DFT results

r²SCAN+rVV10 gives 5-atom tin cluster on the (111) surface of silicon, each top Si atom capped by one H (putative global minimum, unreacted with the surface) (remark: this method missed its lab check; includes a change of depth between the clusters; rests on an intact structure that is metastable against reacting with the surface) a dissociation energy into adsorbed 3-atom and 2-atom clusters of 3.50 eV.
r²SCAN+rVV10 gives Zn 5-atom cluster supported on TiN(111) with a complete NH layer occupying the next layer of N sites (putative global minimum, unreacted with the surface) (remark: this method missed its lab check; includes a change of depth between the clusters; an idealized termination) a dissociation energy into adsorbed 3-atom and 2-atom clusters of 1.47 eV.